Relaxed structures from a DFT study of Ru(dmpd)2 adsorbed on Ru(0001) precovered with 5.0 H per nm²

They can include metastable forms and reference structures, such as a clean host or a free molecule. Learned potentials proposed many of the starting structures, and made any amorphous part.

A slab (C14H30Ru101), relaxed in rev-vdW-DF2 with the first 50 atoms held:
145
Lattice="13.5531 0 0 -6.7765 11.7373 0 0 0 27.5" pbc="T T F"
Ru 0 1.565 6
Ru 2.711 1.565 6
Ru 5.421 1.565 6
Ru 8.132 1.565 6
Ru 10.842 1.565 6
Ru -1.355 3.912 6
Ru 1.355 3.912 6
Ru 4.066 3.912 6
Ru 6.777 3.912 6
Ru 9.487 3.912 6
Ru -2.711 6.26 6
Ru 0 6.26 6
Ru 2.711 6.26 6
Ru 5.421 6.26 6
Ru 8.132 6.26 6
Ru -4.066 8.607 6
Ru -1.355 8.607 6
Ru 1.355 8.607 6
Ru 4.066 8.607 6
Ru 6.776 8.607 6
Ru -5.421 10.955 6
Ru -2.711 10.955 6
Ru 0 10.955 6
Ru 2.711 10.955 6
Ru 5.421 10.955 6
Ru 1.355 0.782 8.138
Ru 4.066 0.782 8.138
Ru 6.777 0.782 8.138
Ru 9.487 0.782 8.138
Ru 12.198 0.782 8.138
Ru 0 3.13 8.138
Ru 2.711 3.13 8.138
Ru 5.421 3.13 8.138
Ru 8.132 3.13 8.138
Ru 10.843 3.13 8.138
Ru -1.355 5.477 8.138
Ru 1.355 5.477 8.138
Ru 4.066 5.477 8.138
Ru 6.777 5.477 8.138
Ru 9.487 5.477 8.138
Ru -2.711 7.825 8.138
Ru 0 7.825 8.138
Ru 2.711 7.825 8.138
Ru 5.421 7.825 8.138
Ru 8.132 7.825 8.138
Ru -4.066 10.172 8.138
Ru -1.355 10.172 8.138
Ru 1.355 10.172 8.138
Ru 4.066 10.172 8.138
Ru 6.777 10.172 8.138
Ru 8.135 1.57 10.235
Ru 0 1.558 10.265
Ru 2.713 1.568 10.255
Ru 5.422 1.569 10.277
Ru 10.838 1.565 10.268
Ru -1.352 3.912 10.273
Ru 1.356 3.909 10.273
Ru 4.066 3.917 10.264
Ru 6.785 3.911 10.281
Ru 9.48 3.914 10.27
Ru -2.715 6.262 10.274
Ru -0.001 6.261 10.274
Ru 2.712 6.263 10.271
Ru 5.429 6.255 10.266
Ru 8.128 6.256 10.262
Ru -4.072 8.612 10.264
Ru -1.355 8.61 10.273
Ru 1.354 8.609 10.277
Ru 4.068 8.611 10.271
Ru 6.779 8.61 10.277
Ru -5.418 10.954 10.278
Ru -2.715 10.959 10.255
Ru -0.009 10.951 10.268
Ru 2.716 10.954 10.267
Ru 5.426 10.957 10.27
Ru 4.043 0.749 12.315
Ru 6.78 0.778 12.325
Ru 9.502 0.777 12.336
Ru 12.187 0.81 12.349
Ru 2.699 3.128 12.322
Ru 10.87 3.138 12.323
Ru 4.066 5.498 12.321
Ru 6.783 5.515 12.329
Ru 9.488 5.496 12.322
Ru -1.369 10.201 12.348
Ru 1.374 0.818 12.356
Ru 0.005 3.12 12.352
Ru 5.376 3.146 12.366
Ru 8.156 3.152 12.445
Ru -1.39 5.46 12.372
Ru 1.389 5.456 12.373
Ru -2.732 7.821 12.35
Ru -0.019 7.836 12.406
Ru 2.732 7.798 12.379
Ru 5.419 7.788 12.357
Ru 8.151 7.794 12.358
Ru -4.03 10.171 12.353
Ru 1.35 10.183 12.364
Ru 4.054 10.179 12.371
Ru 6.781 10.172 12.409
H 0.006 0.037 13.417
H -0.002 4.651 13.422
H -1.398 7.038 13.432
H 1.388 7.017 13.427
H -5.39 9.377 13.419
H -0.019 9.442 13.437
H 2.712 9.432 13.432
H 5.423 9.38 13.42
C 8.072 1.728 14.081
H 8.933 1.041 14.341
H 7.117 1.131 14.332
H 5.478 1.986 14.492
C 5.128 3.058 14.593
H 10.465 2.69 14.668
C 8.307 3.067 14.712
H 4.07 3.081 14.884
H 4.968 5.934 15.122
C 9.719 3.28 15.238
H 10.004 4.341 15.176
C 5.938 4.037 15.292
C 7.346 3.965 15.353
H -2.668 11.304 15.605
H 7.828 4.763 15.927
C 5.237 5.211 15.916
H 3.174 1.021 16.042
H 1.732 10.929 16.016
Ru 6.514 2.098 16.231
H 9.804 2.967 16.294
C 3.829 0.231 16.437
H 4.304 4.908 16.412
H -0.545 10.885 16.515
H 5.881 5.73 16.639
H 9.598 0.45 16.672
C 1.969 11.533 16.904
C 6.258 0.084 17.083
C 5.028 0.813 17.138
H -3.544 11.382 17.156
C 7.563 0.593 17.397
H 4.096 2.718 17.459
C 4.996 2.14 17.699
H 2.3 10.844 17.699
C 7.751 1.883 17.987
H 8.78 2.255 17.973
H 5.372 2.343 18.703
H 7.2 2.204 18.87

A slab (H8Ru100), relaxed in rev-vdW-DF2 with the first 50 atoms held:
108
Lattice="13.5531 0 0 -6.7765 11.7373 0 0 0 27.5" pbc="T T F"
Ru 0 1.565 6
Ru 2.711 1.565 6
Ru 5.421 1.565 6
Ru 8.132 1.565 6
Ru 10.842 1.565 6
Ru -1.355 3.912 6
Ru 1.355 3.912 6
Ru 4.066 3.912 6
Ru 6.777 3.912 6
Ru 9.487 3.912 6
Ru -2.711 6.26 6
Ru 0 6.26 6
Ru 2.711 6.26 6
Ru 5.421 6.26 6
Ru 8.132 6.26 6
Ru -4.066 8.607 6
Ru -1.355 8.607 6
Ru 1.355 8.607 6
Ru 4.066 8.607 6
Ru 6.776 8.607 6
Ru -5.421 10.955 6
Ru -2.711 10.955 6
Ru 0 10.955 6
Ru 2.711 10.955 6
Ru 5.421 10.955 6
Ru 1.355 0.782 8.138
Ru 4.066 0.782 8.138
Ru 6.777 0.782 8.138
Ru 9.487 0.782 8.138
Ru 12.198 0.782 8.138
Ru 0 3.13 8.138
Ru 2.711 3.13 8.138
Ru 5.421 3.13 8.138
Ru 8.132 3.13 8.138
Ru 10.843 3.13 8.138
Ru -1.355 5.477 8.138
Ru 1.355 5.477 8.138
Ru 4.066 5.477 8.138
Ru 6.777 5.477 8.138
Ru 9.487 5.477 8.138
Ru -2.711 7.825 8.138
Ru 0 7.825 8.138
Ru 2.711 7.825 8.138
Ru 5.421 7.825 8.138
Ru 8.132 7.825 8.138
Ru -4.066 10.172 8.138
Ru -1.355 10.172 8.138
Ru 1.355 10.172 8.138
Ru 4.066 10.172 8.138
Ru 6.777 10.172 8.138
Ru 0 1.558 10.265
Ru 2.716 1.567 10.264
Ru 5.42 1.565 10.273
Ru 8.132 1.565 10.272
Ru 10.839 1.567 10.265
Ru -1.354 3.911 10.268
Ru 1.358 3.911 10.267
Ru 4.068 3.912 10.273
Ru 6.778 3.914 10.273
Ru 9.487 3.913 10.271
Ru -2.713 6.26 10.269
Ru 0.001 6.259 10.278
Ru 2.712 6.259 10.266
Ru 5.424 6.256 10.264
Ru 8.131 6.255 10.263
Ru -4.072 8.61 10.265
Ru -1.355 8.607 10.274
Ru 1.355 8.606 10.278
Ru 4.069 8.607 10.27
Ru 6.777 8.603 10.277
Ru -5.416 10.956 10.277
Ru -2.712 10.96 10.254
Ru -0.005 10.958 10.271
Ru 2.711 10.955 10.264
Ru 5.423 10.958 10.27
Ru 4.064 0.78 12.33
Ru 6.779 0.796 12.334
Ru 9.488 0.793 12.331
Ru 0.003 3.122 12.347
Ru 2.723 3.124 12.334
Ru 5.423 3.128 12.333
Ru 8.135 3.129 12.331
Ru 10.834 3.125 12.333
Ru 4.08 5.475 12.333
Ru 6.778 5.481 12.332
Ru 9.479 5.469 12.334
Ru -2.731 7.818 12.348
Ru -4.032 10.167 12.35
Ru -1.372 10.195 12.348
Ru 1.372 0.813 12.353
Ru 12.175 0.813 12.351
Ru -1.391 5.455 12.374
Ru 1.39 5.454 12.375
Ru -0.017 7.834 12.405
Ru 2.731 7.796 12.376
Ru 5.419 7.784 12.357
Ru 8.153 7.795 12.353
Ru 1.353 10.214 12.373
Ru 4.052 10.178 12.37
Ru 6.781 10.171 12.404
H 0 0.024 13.41
H -0.001 4.648 13.419
H -1.401 7.034 13.43
H 1.391 7.017 13.427
H -5.398 9.382 13.417
H -0.019 9.439 13.425
H 2.721 9.424 13.422
H 5.427 9.389 13.414
